Calculated properties

W$_3$Mo(0001) surface (R$\bar{3}$m, rhombohedral), 3.7 Å film by r²SCAN (remark: doubtful: it includes the strain energy of another functional's geometry) => surface formation energy 3.57 J/m2